First-principles data

EAM (force field) run on Ag1 Al2 Pd1 Ta2 [C2/m, No. 12] (remark: doubtful: it relaxed to a cell whose proportions differ from the given one's by over 8%) finished: bulk modulus = 144 GPa
PBEsol run on Cu3 Pt1 [Cmmm, No. 65] finished: bulk modulus = 196 GPa
MACE-MPA-0 (machine-learned potential) run on Al1 Pd6 Y1 [P4/mmm, No. 123] finished: bulk modulus = 137 GPa
HSE06+D3(BJ) run on Cl6 F1 H2 La3 [Cm, No. 8] finished: bulk modulus = 34 GPa
PBEsol run on Hf1 Mg2 Pt4 Sc1 Sr2 [C222, No. 21] finished: bulk modulus = 87 GPa
HSE12s run on In1 Mg1 Sc2 [Pmmm, No. 47] finished: bulk modulus = 61 GPa
rVV10 run on tin sesquiselenide [R-3m, No. 166] finished: bulk modulus = 42 GPa
PET-OMat-S (machine-learned potential) run on Ag1 In2 Li1 S4 [I-4, No. 82] finished: bulk modulus = 43 GPa